DFT results

According to r²SCAN, the (103) surface of BaRuRhGe2 (I-4m2) (ending in Rh over Ge) has a workfunction of 3.58 eV.
According to r²SCAN, a (101)-oriented surface of Pd2CoSe2 (Ibam) (outermost layer Pd, subsurface Se) has a workfunction of 5.10 eV.
According to r²SCAN, a (110)-oriented surface of RhPrSi2 (Cmcm) (outermost layer Pr, subsurface Si) has a workfunction of 3.04 eV.
According to r²SCAN, a (110)-oriented surface of V2Nb4Si5 (Ibam) (outermost layer Si, subsurface Si and Si) has a workfunction of 4.97 eV.